Computed values

| formula | symmetry | method | remark | highest zone-center phonon frequency [cm-1] |
|---|---|---|---|---|
| CaMgSe2 | P4/mmm | DFT-PBEsol | without LO-TO splitting | 237 |